Simulation summary

Within LAK on r²SCAN geometries, a Zn atom (bonded to 4 O; 3.38 Å from the defect) at interstitial H (charge -1; as H on metal; nearest metals Zn at 1.7 Å, Ga at 1.7 Å, Ga at 2.7 Å, Zn at 2.8 Å and Zn at 3.1 Å) in amorphous gallium-zinc oxide (1:2 Ga:Zn) (remark: such values missed their lab check; a learned potential made the glass; usually not the lowest form at this charge; the sign means little, as η is near 1) is found to have a quadrupole coupling C_Q of ⁶⁷Zn of -14.6 MHz. Within harmonic transition-state theory on rev-vdW-DF2, the reaction Ru(Me-amd)2(CO)* → Ru(Me-amd)2* + CO* on Al/Ru-terminated RuAl(110) (Me-amd: N,N'-dimethylacetamidinate) (remark: this method missed its lab check on barriers; the saddle has no imaginary mode on a rigid slab; the barrier may be too low, as DFT didn't follow the whole path) is found to have a log10 of the forward rate constant in s⁻¹ (200 °C) of 11.8, a log10 of the forward rate constant in s⁻¹ (300 °C) of 12.1, a log10 of the forward rate constant in s⁻¹ (400 °C) of 12.3 and a log10 of the backward rate constant in s⁻¹ (300 °C, per site at unit coverages) of 4.0. Within DD-r²SCAN, B on Ga's site next to Ca on Ga's site in wurtzite GaN (P63mc) (in its lowest form at each charge) (remark: not checked against measurements) is found to have a lowest principal value of the elastic dipole (positive if it expands the crystal) (charge 0) of 1.8 eV, a middle principal value of the elastic dipole (positive if it expands the crystal) (charge 0) of 2.2 eV and a highest principal value of the elastic dipole (positive if it expands the crystal) (charge 0) of 16.2 eV. Within optB88-vdW//rev-vdW-DF2, the formation of CH3CHOH* and H* from CH3CH2OH* on the Rh(111) slab with EtCp preadsorbed at a surface density of 1.9 nm⁻² (in-plane cell area 1.57 nm²) (remark: not checked against measurements) is found to have a reaction energy (each species adsorbed separately) of 0.02 eV. Mg on In's site next to Ti on In's site in bixbyite In2O3 (Ia-3) (charge +1, spin 1/2, on the In site with 6 O at a mean 2.18 Å and the In site with 6 O at a mean 2.19 Å, about C1 symmetry, nucleus: In with 6 O at 2.10 to 2.48 Å, 4.6 Å from the atom with the most spin) was studied in DD-PBE0 on HSE06 geometries (remark: a lower, rearranged state exists), where its quadrupole coupling eQVzz/h of ¹¹⁵In equals -136 MHz and its net spin on the atom (in its Voronoi cell) equals 0.001 electrons. Within HISS, a pair made of a C-for-Si substitution and the O vacancy (C_Si–V_O) in alpha-quartz SiO2 (P3221, #154) (net spin moment: 1 μB for charge +1, 0 μB for charge 0, metastable defect configuration for charge +1) (remark: one charge is never the lowest (negative U); this method missed its lab check) is found to have a transition level above valence band (+1/0) of 3.86 eV and a transition level below conduction band (+1/0) of 5.11 eV. aqueous In-O scission with HF2⁻ as the etching species (InF2(H2O)-OIn(OH)2(H2O) cluster for In2O3) (pathway with the entering group first bound to the metal, at 1 M etchant with 3 more explicit waters) was studied in ωB97M-V/SMD//B3LYP-D4 (remark: this method missed its lab check; the metal has fewer neighbors than in many solids, so may react far more easily than its film; the metal may hold too few waters; ωB97M-V's barriers on metals are below measured ones; forms with a further bridge, which can be much lower, were left out), where its Gibbs energy barrier at 25 °C (largest rise from the reactants or any minimum reached first) equals 44.9 kJ/mol and its log10 of the Eyring rate per bond in s⁻¹ (25 °C, 1 mol/L of etchant) equals 4.9. Within RPBE//rev-vdW-DF2, surface decomposition of CH3CCHCCH3* to CH3CCHCCH2* + H* on the Al termination of Ni2Al3(10-11) (remark: not checked against measurements) is found to have a reaction energy (each species adsorbed separately) of 0.03 eV. the gas-phase silylation Ir(acac)3 + SiH4 → Ir(SiH3)(acac)2 + Hacac (Hacac: acetylacetone (enol), acac: acetylacetonate) was studied in PW6B95-D3(BJ)//ωB97X-D3(BJ) (remark: not checked against measurements; part of the path wasn't followed, so the barrier may be higher), where its activation enthalpy at 298 K (from separated reactants, singlet path) equals 84.3 kJ/mol. C at a vacancy of Pt near Pt on Si's site in PtSi (Pnma, #62) was studied in RPBE (remark: not checked against measurements; the crystal distorts easily, so it may depend on the cell; may depend on the cell's size), where its formation energy relative to that of C on Si's site equals -1.18 eV. Within r²SCAN ΔSCF on r²SCAN+rVV10 geometries, a surface Hf atom (bonded to 6 O, and to C of the adsorbate; 1.6 Å below the adsorbate-free surface's top heavy atom) beside the adsorbed product of the step Ni(CO)4 → Ni(CO)3* + CO on OH-terminated m-HfO2(-111) (terminal OH: 2.3 nm⁻², bridging OH: 2.3 nm⁻²) (adsorbate coverage of 0.76 per nm²) (remark: its lab check passed, but had no case like this; the product may have lower forms; less sure for a transition metal in a compound) is found to have an initial-state part of the Hf 4f7/2 shift (relative to the substrate's own line) of 0.16 eV. Within r²SCAN, a Ga atom (neighbours O at 1.87, 1.92, 2.13 and 2.18 Å; H at 1.55 Å; nearest metal Ga at 2.87 Å; 1.55 Å from the defect) at an O vacancy holding one H (charge +1; as H on metal; the missing O was bonded to 2 In and 1 Ga; nearest metals Ga at 1.9 Å, In at 2.7 Å, Ga at 3.0 Å, Ga at 3.2 Å and In at 3.2 Å) in amorphous indium-gallium oxide (1:2 In:Ga) (remark: such values missed their lab check; a learned potential made the glass) is found to have a quadrupole coupling C_Q of ⁷¹Ga of -39.6 MHz and a field-gradient asymmetry η of 0.47. Within r²SCAN+rVV10 on rescaled PBEsol geometries, cleavage through a sheet of interstitial B in the (0001) plane of Co (P63/mmc) (4.78 B per nm² or 1 per 4 primitive cells of the plane, neutral cell, cut between atomic planes 1.98 Å apart) (remark: not checked against measurements) is found to have a change in the rigid work of separation per B atom (from the pure crystal's) of 0.18 eV, a peak traction (in rigid separation, estimated at PBEsol's peak opening) of 35.5 GPa and a relative change in the peak traction (from the pure crystal's, estimated at PBEsol's peak opening) of -3.6 %. O vacancy with added N near the amorphous SiO2/amorphous InGaZnO4 interface (model 2) (distance from interface 1 into the amorphous InGaZnO4: 0.5 Å) was studied in HSE06 (remark: one site in one model; one charge is only metastable; includes a wider rearrangement of the stack; an unsure charge correction; this method missed its lab check), where its transition level above valence band of amorphous InGaZnO4 (+4/+3) equals 3.96 eV. neodymium-doped ZrO2 in the polar Pca2_1 phase, Nd on 6.25% of cation sites with compensating V_O on 1.56% of O sites (single-domain (001) epitaxial film at -2% in-plane biaxial strain, single Zr30Nd2O63 SQS, 1 ∥ long axis, 3 ∥ polarization defined relative to the fluorite phase) was studied in r²SCAN (remark: not checked against measurements), where its elastic constant C44 equals 83 GPa, its elastic constant C55 equals 82 GPa and its elastic constant C66 equals 121 GPa. a parallel bilayer of GaSe-type AlSe on ZrS2 in AbC CaaC stacking (site order bottom to top, uppercase = anion, coherently strained layers) was studied in optB86b-vdW (remark: not checked against measurements; sensitive to the choice of valence shells), where its energy relative to AbC AbbA stacking equals 72.33 meV per unit cell and its interlayer spacing between the facing atomic planes equals 3.628 Å. Within r²SCAN+rVV10//rev-vdW-DF2, the bond scission of adsorbed CHCHCHCHCCH that gives CHCHCCHCCH* and H* on iridium (100) (remark: the same calculation in rev-vdW-DF2 missed its lab check) is found to have an activation barrier from the adsorbed reactant of 0.64 eV. the vaporization of solid CdI2 according to 2 CdI2(s) → Cd2I4(g) (layered, space group P3m1, Z = 10 per primitive cell) was studied in r²SCAN+rVV10//rev-vdW-DF2 (remark: the same calculation in rev-vdW-DF2 missed its lab check on differences between like compounds), where its static sublimation energy (no vibrations) equals 218.8 kJ/mol and its sublimation enthalpy at 298 K (estimated as the static energy minus 2RT) equals 213.9 kJ/mol. Within PBEsol, the band of the O-H stretch of OH bonded to Si (one mode per cell) at the reacting site after the step O-H* + MoO2Cl2 → O-MoO2Cl* + HCl on Si(111) slab bearing a single chemisorbed OH on every top-layer atom (in-plane cell area of 1.2 nm²) (remark: not checked against measurements; an idealized termination; the product may have lower forms) is found to have an infrared intensity (per cell, field normal to the surface) of 9.1 km/mol. Within r²SCAN+rVV10, the removal of one surface atom as ZrBr4(g) on initially bare m-ZrO2(-111) after substitution of 6.8 O/nm² by 2 Br per O removed (surface area of 1.33 nm² per cell) (remark: not checked against measurements; a rebuilt layer, which a real surface needn't reach; an upper bound) is found to have a removal energy (at the easiest site found, with any ligands taken from the surface) of 0.72 eV. Within HSE06 on r²SCAN geometries, an O atom (bonded to 1 Ga and 2 Zn; 2.80 Å from the defect) at an O vacancy holding two H (charge +2; as one H on metal and a hydroxyl; the missing O was bonded to 2 Ga and 1 Zn; nearest metals Ga at 1.8 Å, Zn at 2.2 Å, Ga at 2.9 Å, Zn at 3.1 Å and Ga at 3.2 Å) in amorphous Ga-Zn oxide (Ga:Zn = 1:1) (remark: such values missed their lab check; a learned potential made the glass) is found to have a quadrupole coupling C_Q of ¹⁷O of 4.88 MHz. Within B3LYP-D4/C-PCM, the first transition state (TS1) for OH⁻ attack on SiF3-NHCH3 (a cluster representing SiCN) leading to Si–N bond rupture in water (3 further explicit waters, etchant at 1 mol/L, associative path; at this point: Si-O forms) is found to have a Si-N distance (bond to the leaving group) of 1.654 Å, a magnitude of the imaginary frequency of 66 cm-1, a Si-O distance (forming bond) of 2.988 Å and an angle between the forming bond and the bond to the leaving group of 82 degrees. Within transition-state theory on r²SCAN+rVV10 with RPBE's prefactor, a single Sb adatom on Ni(100) (remark: this method missed its lab check on barriers; the prefactor is assumed, and may be tenfold off) is found to have a rate per path of exchange with a surface atom (25 °C) of 1.8e-11 s⁻¹, a rate per path of exchange with a surface atom (100 °C) of 7.9e-07 s⁻¹, a rate per path of exchange with a surface atom (250 °C) of 0.16 s⁻¹ and a rate per path of exchange with a surface atom (400 °C) of 140 s⁻¹. Within r²SCAN, a Ga dangling bond (backed by three As) near the interface of Al2O3 on In0.5Ga0.5As(110) (1.2 Å into the In0.5Ga0.5As from interface 1, the upper (110) face of In0.5Ga0.5As against Al2O3, total charge 0, reaction: Ga-H + HF → Ga-F + H2) (remark: one path at one site in one model; the start was held apart, and is no minimum; a doubtful saddle; no saddle lies above both ends; only H's modes are counted; not checked against measurements) is found to have a zero-point correction to the forward barrier (with hydrogen) of 0.000 eV, a zero-point correction to the forward barrier (with deuterium) of 0.000 eV, a zero-point correction to the reverse barrier (with hydrogen) of 0.022 eV, a zero-point correction to the reverse barrier (with deuterium) of 0.015 eV, a zero-point correction to the reaction energy (with hydrogen) of -0.022 eV and a zero-point correction to the reaction energy (with deuterium) of -0.015 eV.